niobium digermanide (10$\bar{1}$1)/thallium iodide (010) junction by r2SCAN+rVV10 -> shortest distance across 2.88 Å, interface dipole 0.514 eV
platinum(100)/hexagonal gallium nitride (10$\bar{1}$0) junction by r2SCAN+rVV10 (remark: this method failed a lab check: work of separation) -> work of separation 2.95 J/m²
thallium antimony telluride (01$\bar{1}$2)/molybdenum trioxide (100) stack by r2SCAN+rVV10 with HSE06 band edges -> valence offset (film less substrate) 3.20 eV, conduction offset (film less substrate) 0.106 eV
Pm-3m LaPd3(100) on P-3m1 La2O2Se(01-11) by r2SCAN+rVV10 (remark: this method failed a lab check: work of separation) -> work of separation 1.35 J/m²
Fm-3m Au(110) on P3121 BaZnO2(01-12), fit 2 by r2SCAN+rVV10 -> shortest distance across 2.04 Å, interface dipole 0.707 eV
monolayer phosphorene on Au(110) by r2SCAN+rVV10 with HSE06 band edges (remark: this method failed a lab check: a barrier's change between two contacts, against spectra) -> electron barrier 0.447 eV, hole barrier 1.07 eV
manganese(II) fluoride (110)/cadmium telluride (100) junction, fit 2 by r2SCAN+rVV10 -> work of separation 0.565 J/m², shortest distance across 2.50 Å, interface dipole 0.470 eV
TiNb2C2 (C2/c) by r²SCAN -> bulk modulus 211 GPa
Ga$_2$AsP(112) [zincblende (110)]/copper indium sulfide (110) stack, fit 2 by r2SCAN+rVV10 with HSE06 band edges -> valence offset (film less substrate) 0.386 eV, conduction offset (film less substrate) 0.957 eV
Pnma SnSe(100) on R-3m KPrS2(10-14), fit 2 by r2SCAN+rVV10 -> work of separation 0.407 J/m², shortest distance across 2.85 Å, interface dipole 0.511 eV
tantalum diboride (10$\bar{1}$1)/RuAl$_2$(111) junction by r2SCAN+rVV10 -> shortest distance across 2.12 Å, interface dipole 0.190 eV
SrTa$_2$Sb$_2$O$_9$ (Fmm2, no. 42) by r²SCAN -> net magnetic moment 0.0 μB/atom
Zn$_{0.5625}$Mg$_{0.4375}$S/zinc selenide on GaAs(001) by HSE06 + SOC -> electron barrier from the first layer into the second -0.338 eV, hole barrier from the first layer into the second -0.922 eV, theoretical first layer's gap 3.58 eV, theoretical second layer's gap 2.32 eV
molybdenum diselenide (0001)/calcium carbonate (0001) stack by r2SCAN+rVV10 with HSE06 band edges -> valence offset (film less substrate) 1.88 eV, conduction offset (film less substrate) -3.85 eV
Fm-3m CaTe(100) on P3221 SiO2(01-11) by r2SCAN+rVV10 with HSE06 band edges -> valence offset (film less substrate) 4.08 eV, conduction offset (film less substrate) -1.76 eV
LaPt$_2$(111) contact to InGaO$_3$(0001) by r2SCAN+rVV10 with HSE06 band edges (remark: this method failed a lab check: a barrier's change between two metals on one substrate) -> electron barrier -0.287 eV, hole barrier 3.58 eV
HfSiS/single-layer hafnium disulfide contact by r2SCAN+rVV10 with HSE06 band edges (remark: this method failed a lab check: a barrier's change between two contacts, against spectra) -> electron barrier 0.267 eV, hole barrier 1.79 eV
Na$_3$OCl(100)/tetragonal barium titanate (100) stack by r2SCAN+rVV10 with HSE06 band edges -> valence offset (film less substrate) -0.460 eV, conduction offset (film less substrate) -0.0836 eV
cubic strontium zirconate (100)/silicon(100) junction by r2SCAN+rVV10 -> shortest distance across 1.70 Å, interface dipole -3.71 eV
gallium antimonide/Zn$_{0.3125}$Cd$_{0.6875}$Se$_{0.9375}$Te$_{0.0625}$ on InAs(110) by HSE06 + SOC (remark: this method failed a lab check: barrier for electrons) -> electron barrier from the first layer into the second -0.640 eV
Th$_2$N$_2$Te(101)/molybdenum trioxide (100) stack, fit 2 by r2SCAN+rVV10 with HSE06 band edges -> valence offset (film less substrate) 3.26 eV, conduction offset (film less substrate) 2.11 eV
BaNb$_7$O$_9$(001)/beryllium oxide (10$\bar{1}$0) junction by r2SCAN+rVV10 -> shortest distance across 1.72 Å, interface dipole -3.26 eV
Pb(111) on TiO2-ended BaTiO3(001) (cubic perovskite structure) by r2SCAN+rVV10 -> spacing 2.73 Å
β-Al$_{0.25}$In$_{0.25}$Ga$_{1.5}$O$_3$/β-Al$_{0.5}$In$_{0.5}$GaO$_3$ on β-In$_{0.5}$Ga$_{1.5}$O$_3$($\bar{2}$01) by a dielectric-dependent hybrid + SOC -> electron barrier from the first layer into the second 0.173 eV, theoretical first layer's gap 4.64 eV, theoretical second layer's gap 4.59 eV
P-6m2 MoP(0001) on P-1 Ca2V2O7(001), fit 3 by r2SCAN+rVV10 -> shortest distance across 2.01 Å, interface dipole -1.28 eV
calcium carbonate (0001)/silicon(111) junction by r2SCAN+rVV10 -> shortest distance across 1.75 Å
vertical bismuth oxychloride/zirconium disulfide heterostructure of monolayers by HSE06 with r2SCAN's spin-orbit shift -> theoretical lower sheet's gap 1.98 eV, theoretical upper sheet's gap 3.51 eV
P21/m HfS3(001) on I-42m Cu2CdGeTe4(110), fit 2 by r2SCAN+rVV10 with HSE06 band edges -> valence offset (film less substrate) -1.43 eV, conduction offset (film less substrate) -0.0142 eV
P4/nmm ZrSiS(001) on Pmc21 InGaN2(100) [wurtzite (11-20)] by r2SCAN+rVV10 (remark: this method failed a lab check: work of separation) -> work of separation 0.506 J/m²
Ti$_6$O(0001)/tungsten diselenide (0001) junction by r2SCAN+rVV10 -> shortest distance across 2.56 Å, interface dipole 0.462 eV
Im-3m Li(111) on P-3m1 TiSe2(0001) by r2SCAN+rVV10 -> work of separation 1.79 J/m², shortest distance across 2.36 Å, contact potential -2.60 eV
I4/mcm Zr2Ni(110) on Fddd TiSi2(001) by r2SCAN+rVV10 -> work of separation 3.60 J/m², shortest distance across 2.67 Å, contact potential -0.0559 eV